At the scalar-relativistic r2SCAN level, an isolated pair of neutral Sc and Ir atoms (lowest electronic state found) shows an E_HOMO at R = 1.3 Å of -3.49 eV, an E_HOMO at R = 1.4 Å of -3.60 eV, an E_HOMO at R = 1.5 Å of -3.78 eV, an E_HOMO at R = 1.6 Å of -4.00 eV and an E_HOMO at R = 1.8 Å of -4.50 eV.
According to scalar-relativistic r2SCAN, a single gas-phase pair of neutral Al and Zn atoms (energetically lowest electronic state obtained) has an E_HOMO at R = 0.5 Å of -6.61 eV, an E_HOMO at R = 0.6 Å of -6.54 eV, an E_HOMO at R = 0.7 Å of -5.71 eV, an E_HOMO at R = 0.8 Å of -5.66 eV, an E_HOMO at R = 0.9 Å of -5.71 eV and an E_HOMO at R = 1 Å of -5.79 eV.
At the scalar-relativistic r2SCAN level, a single gas-phase pair of neutral Se and Hg atoms (energetically lowest electronic state obtained) shows an E_HOMO at R = 0.8 Å of -3.29 eV, an E_HOMO at R = 0.9 Å of -5.43 eV, an E_HOMO at R = 1 Å of -7.05 eV, an E_HOMO at R = 1.1 Å of -6.73 eV, an E_HOMO at R = 1.2 Å of -6.49 eV and an E_HOMO at R = 1.3 Å of -6.31 eV.
At the scalar-relativistic r2SCAN level, a single gas-phase pair of neutral H and C atoms (energetically lowest electronic state obtained) shows an E_HOMO at R = 0.25 Å of -7.84 eV, an E_HOMO at R = 0.3 Å of -7.51 eV, an E_HOMO at R = 0.35 Å of -7.28 eV, an E_HOMO at R = 0.4 Å of -7.13 eV, an E_HOMO at R = 0.45 Å of -7.02 eV and an E_HOMO at R = 0.5 Å of -6.95 eV.
At the scalar-relativistic r2SCAN level, a single gas-phase pair of neutral Fe and Tc atoms (energetically lowest electronic state obtained) shows an E_HOMO at R = 0.6 Å of -3.92 eV, an E_HOMO at R = 0.7 Å of -4.15 eV, an E_HOMO at R = 0.8 Å of -4.23 eV, an E_HOMO at R = 0.9 Å of -3.51 eV, an E_HOMO at R = 1 Å of -3.52 eV and an E_HOMO at R = 1.1 Å of -3.49 eV.
According to scalar-relativistic r2SCAN, a single gas-phase pair of neutral Li and Hg atoms (energetically lowest electronic state obtained) has an E_HOMO at R = 0.4 Å of -4.40 eV, an E_HOMO at R = 0.45 Å of -4.34 eV, an E_HOMO at R = 0.5 Å of -4.33 eV, an E_HOMO at R = 0.6 Å of -4.32 eV, an E_HOMO at R = 0.7 Å of -4.22 eV and an E_HOMO at R = 0.8 Å of -3.98 eV.
According to scalar-relativistic r2SCAN, an isolated pair of neutral Mg and Bi atoms (lowest electronic state found) has an E_HOMO at R = 0.6 Å of -2.56 eV, an E_HOMO at R = 0.7 Å of -3.69 eV, an E_HOMO at R = 0.8 Å of -6.21 eV, an E_HOMO at R = 0.9 Å of -6.49 eV, an E_HOMO at R = 1 Å of -6.30 eV and an E_HOMO at R = 1.1 Å of -5.93 eV.
According to scalar-relativistic r2SCAN, a single gas-phase pair of neutral H and Ar atoms (energetically lowest electronic state obtained) has an E_HOMO at R = 1.2 Å of -2.76 eV, an E_HOMO at R = 1.3 Å of -3.21 eV, an E_HOMO at R = 1.4 Å of -3.77 eV, an E_HOMO at R = 1.5 Å of -4.35 eV, an E_HOMO at R = 1.6 Å of -4.91 eV and an E_HOMO at R = 1.8 Å of -5.87 eV.